r2SCAN+rVV10 gives the reaction Si-CH3 + NH3 → Si-NH2 + CH4 of one molecule with one Si-CH3 bond in carbon-doped oxide (SiCOH) with one CH3 for every three Si (amorphous Si$_{30}$C$_{10}$O$_{55}$H$_{30}$ model) (at one 1.83 Å bond picked for a low transition state, with the attacked Si bonded to 3 O and 1 C, and the leaving C to 3 H and 1 Si at angles of 110°, 111° and 112° to the bond, in the product) (remark: the glass is a bond-switching model) a Bader charge on the attacked Si atom of 3.23 e and a Bader charge on the N atom of the molecule of -1.63 e.
r2SCAN+rVV10 predicts that the reaction Si-O + HF → Si-F + H-O of one molecule with one Si-O bond in amorphous SiOₓ with x = 1.5 (modelled as Si44O66) (at one 1.65 Å bond picked for a low product, with the attacked Si bonded to 2 O and 2 Si, and the leaving O to 2 Si at an angle of 153° to the bond, in the product) (remark: the glass is a bond-switching model) has a Bader charge on the attacked Si atom of 1.49 e, an atoms-in-molecules (AIM) net charge of the leaving oxygen of -1.43 e, a Bader charge on the F atom of the molecule of -0.86 e and a Bader charge on the transferred H atom of 0.63 e.
r2SCAN+rVV10 gives the reaction Si-C + HF → Si-F + H-C of one molecule with one Si-C bond in hydrogenated amorphous silicon carbon nitride (SiCN:H) with 21 at.% H (model composition Si$_{46}$N$_{32}$C$_{26}$H$_{28}$) (at one 1.91 Å bond picked for a low product, with the attacked Si bonded to 2 N and 2 C, and the leaving C to 1 H and 3 Si at angles of 84°, 114° and 122° to the bond, in the product) (remark: the glass is a bond-switching model) a Bader charge on the attacked Si atom of 3.10 e, an atoms-in-molecules (AIM) net charge of the leaving carbon of -1.41 e, a Bader charge on the F atom of the molecule of -0.88 e and a Bader charge on the transferred H atom of -0.01 e.
r2SCAN+rVV10 gives the reaction Si-C + H2 → Si-H + H-C of one molecule with one Si-C bond in amorphous SiOCN with 11 at.% H (Si$_{40}$O$_{40}$N$_{18}$C$_{10}$H$_{14}$ model) (at one 1.83 Å bond picked as typical, with the attacked Si bonded to 1 O, 1 N and 2 C, and the leaving C to 4 Si at angles of 105°, 107° and 117° to the bond, at the transition state) (remark: the glass is a bond-switching model; other bonds change too) a Bader charge on the attacked Si atom of 2.95 e, an atoms-in-molecules (AIM) net charge of the leaving carbon of -2.37 e, a partial charge (Bader) on the attacking H of the molecule of -0.59 e and a Bader charge on the transferred H atom of 0.09 e.
r2SCAN+rVV10 predicts that the reaction Si-O + H2 → Si-H + H-O of one molecule with one Si-O bond in porous carbon-doped oxide (SiCOH) with a methyl-to-silicon ratio of 2:3 (Si$_{27}$C$_{18}$O$_{45}$H$_{54}$ supercell) (at one 1.62 Å bond picked as typical, with the attacked Si bonded to 3 O and 1 C, and the leaving O to 2 Si at an angle of 139° to the bond, in the product) (remark: the glass is a bond-switching model) has a Bader charge on the attacked Si atom of 3.01 e, an atoms-in-molecules (AIM) net charge of the leaving oxygen of -1.47 e, a partial charge (Bader) on the attacking H of the molecule of -0.68 e and a Bader charge on the transferred H atom of 0.66 e.
r2SCAN+rVV10 gives the reaction Si-N + CH3OH → Si-OCH3 + H-N of one molecule with one Si-N bond in hydrogenated amorphous silicon carbon nitride (SiCN:H) with 39 at.% H (model composition Si$_{36}$N$_{22}$C$_{28}$H$_{54}$) (at one 1.76 Å bond picked as typical, with the attacked Si bonded to 4 N, and the leaving N to 1 H and 2 Si at angles of 112° and 113° to the bond, in the product) (remark: the glass is a bond-switching model; other bonds change too) a Bader charge on the attacked Si atom of 3.10 e, an atoms-in-molecules (AIM) net charge of the leaving nitrogen of -1.60 e, a Bader charge on the O atom of the molecule of -1.44 e and a Bader charge on the transferred H atom of 0.41 e.
r2SCAN+rVV10 gives the reaction Si-OH + H2O → Si-OH + H2O of one molecule with one Si-OH bond in amorphous SiO$_{2}$ containing one OH for every six silicon atoms (simulated as Si$_{36}$O$_{75}$H$_{6}$) (at one 1.62 Å bond picked for a low transition state, with the attacked Si bonded to 4 O, and the leaving O to 1 H and 1 Si at an angle of 114° to the bond, with the molecule beside it, before it reacts) (remark: the glass is a bond-switching model) a Bader charge on the attacked Si atom of 3.25 e, an atoms-in-molecules (AIM) net charge of the leaving oxygen of -1.47 e, a Bader charge on the O atom of the molecule of -1.27 e and a Bader charge on the transferred H atom of 0.63 e.
r2SCAN+rVV10 gives the reaction Si-Si + H2O → Si-OH + H-Si of one molecule with one Si-Si bond in a-SiC:H with 42 at.% H (modeled as Si$_{40}$C$_{44}$H$_{60}$) (at one 2.39 Å bond picked for a low transition state, with the attacked Si bonded to 2 C and 2 Si, and the leaving Si to 1 H, 2 C and 1 Si at angles of 98°, 116° and 116° to the bond, before the molecule comes) (remark: the glass is a bond-switching model) a Bader charge on the attacked Si atom of 1.65 e and an atoms-in-molecules (AIM) net charge of the leaving silicon of 2.00 e.